Computed values

transition-state theory on r2SCAN+rVV10 gives a single Cu adatom at a close-packed step, with Ni in every second site of its edge, of Cu(100) (remark: this method missed its lab check on barriers; the added element's arrangement is assumed) a terrace hopping rate per path at 25 °C of 93 s⁻¹, a terrace hopping rate per path at 100 °C of 13000 s⁻¹, a terrace hopping rate per path at 250 °C of 3.4e+06 s⁻¹ and a terrace hopping rate per path at 400 °C of 7.6e+07 s⁻¹.